Computed values

K2TiHF7 (P21/m)
functional: r²SCAN+U+rVV10
energy separation between the highest and second-highest valence bands at the VBM k-point: 0.03 eV

K2Nb3Br9 (C2/m)
functional: a calculation of effective masses (r²SCAN on HSE06's structure, without spin-orbit coupling)
energy separation between the highest and second-highest valence bands at the VBM k-point: 0.89 eV

rocksaline MgMoN2
functional: DFT-r2SCAN
energy separation between the highest and second-highest valence bands at the VBM k-point: 1.26 eV
minimum VB1–VB2 splitting over states near the VBM: 0.70 eV
depth of the highest opposite-spin valence state below the valence band maximum: 0.00 eV